DFT results

* Al(C₂H₅)₃Cl(ads) on NiAl(100) with Al termination: rev-vdW-DF2 q_Bader(ads) -0.95 e, work function change upon adsorption at one adsorbate per 1.0 nm² -0.52 eV, highest harmonic wavenumber of the adsorbate 2985 1/cm
* SiCH₃ adsorbed on the (010) surface of NiSi with mixed Ni/Si termination (lattice parameters b < a < c): rev-vdW-DF2 q_Bader(ads) 0.29 e, work function change upon adsorption at one adsorbate per 1.16 nm² -0.39 eV, highest harmonic wavenumber of the adsorbate 3028 1/cm
* SiH₃(NiPr₂) adsorbed at the bare (001) face of monoclinic HfO₂, non-dissociative adsorption, θ = 0.95 nm⁻²: r2SCAN+rVV10 (remark: the surface is metastable, as it has a lower form; at best metastable, as a reacted form is lower in r2SCAN+rVV10; a bond of the surface opens) total Bader charge summed over the adsorbate atoms, net of nuclear charge 0.25 e, vacuum level shift ΔE_vac due to adsorption -0.68 eV
* H on PtSi(011) (b < a < c), Si-terminated and precovered with 7.6 Pt adatoms/nm², periodic surface cell of 1.58 square nanometres: rev-vdW-DF2 (remark: the surface itself rearranges; the layer rearranges into a lower form than its reference) q_Bader(ads) -0.04 e, work-function difference between the surface with and without the adsorbate 0.01 eV, highest harmonic wavenumber of the adsorbate 2126 1/cm
* Ru(acac)2(CO)2 adsorbed on Ru(0001) precovered with 5.0 CH3 per nm², 1.59 nm² cell, acac: acetylacetonate: rev-vdW-DF2 q_Bader(ads) -1.21 e, work-function difference between the surface with and without the adsorbate -0.03 eV, highest harmonic wavenumber of the adsorbate 3111 1/cm
* SiMe3(NMe2) adsorbed on hydroxylated tetragonal SrTiO3(001), SrO-ended, with 3.3 OH that bridge two Sr and 3.3 lattice OH per nm², coverage 0.83 per nm², intact: r2SCAN+rVV10 (remark: the real surface's reconstruction is left out; the surface is metastable, as it has a lower form; a bond of the surface opens) total Bader charge summed over the adsorbate atoms, net of nuclear charge -0.04 e, vacuum level shift ΔE_vac due to adsorption -0.12 eV
* Rh–(cyclic C(CHCH₃)CHCHCHCH) fragment on the Rh(100) surface: rev-vdW-DF2 (remark: an adsorbate's ring lies on the surface, and has nearly left its metal) q_Bader(ads) -0.17 e, work function change upon adsorption at one adsorbate per 1.16 nm² -1.01 eV, highest harmonic wavenumber of the adsorbate 3099 1/cm
* EtSH adsorbed on α-cristobalite SiO2(101) with 4.9 OCH3 per nm², coverage 0.61 per nm², intact: r2SCAN+rVV10 (remark: distant slab atoms move, so it may depend on the cell's size; at best metastable, as a reacted form is lower in r2SCAN+rVV10) total Bader charge summed over the adsorbate atoms, net of nuclear charge 0.01 e, vacuum level shift ΔE_vac due to adsorption 0.14 eV
* NH2NH adsorbed on Mo(110) precovered with 1.1 PhMe per nm², periodic surface cell of 1.75 square nanometres: rev-vdW-DF2 q_Bader(ads) -0.52 e, work-function difference between the surface with and without the adsorbate -0.38 eV, highest harmonic wavenumber of the adsorbate 3337 1/cm
* acetic acid adsorbed on bare anatase TiO2(001), non-dissociative adsorption, θ = 0.78 nm⁻²: r2SCAN+rVV10 (remark: the real surface's reconstruction is left out; the surface is metastable, as it has a lower form; at best metastable, as a reacted form is lower in r2SCAN+rVV10; a bond of the surface opens) total Bader charge summed over the adsorbate atoms, net of nuclear charge 0.07 e, vacuum level shift ΔE_vac due to adsorption 0.27 eV
* HCO adsorbed on Ir(111) precovered with 2.5 Me-amd per nm², 1.61 nm² cell, Me-amd: N,N'-dimethylacetamidinate: rev-vdW-DF2 q_Bader(ads) -0.38 e, work-function difference between the surface with and without the adsorbate -0.03 eV, highest harmonic wavenumber of the adsorbate 2807 1/cm
* RuCp2 on bare GaSb(110), non-dissociative adsorption, θ = 0.63 nm⁻²: r2SCAN+rVV10 total Bader charge summed over the adsorbate atoms, net of nuclear charge -0.01 e, vacuum level shift ΔE_vac due to adsorption -0.49 eV
* SiH2Cl2 adsorbed on Si-terminated IrSi(011) (axes b < a < c) precovered with 8.9 Cl per nm², 1.57 nm² cell: rev-vdW-DF2 q_Bader(ads) 0.01 e, work-function difference between the surface with and without the adsorbate 0.17 eV, highest harmonic wavenumber of the adsorbate 2226 1/cm
* CH3O adsorbed on Al-terminated Al3Ta(110) precovered with 10.8 O per nm², 1.4 nm² cell: rev-vdW-DF2 (remark: the surface itself rearranges; the layer rearranges into a lower form than its reference; the layer has a lower arrangement that the search missed) q_Bader(ads) -0.90 e, work-function difference between the surface with and without the adsorbate -0.24 eV, highest harmonic wavenumber of the adsorbate 3041 1/cm
* H₂ on the Co/Si-terminated (100) surface of CoSi at an initial H coverage of 17.9 atoms nm⁻², periodic surface cell of 1.17 square nanometres: rev-vdW-DF2 q_Bader(ads) -0.01 e, work-function difference between the surface with and without the adsorbate -0.01 eV, highest harmonic wavenumber of the adsorbate 4266 1/cm
* atomic Si adsorbed on Si-terminated Mo3Si(110) precovered with 4.4 Cl per nm², periodic surface cell of 1.35 square nanometres: rev-vdW-DF2 q_Bader(ads) -0.10 e, work-function difference between the surface with and without the adsorbate 0.06 eV, highest harmonic wavenumber of the adsorbate 292 1/cm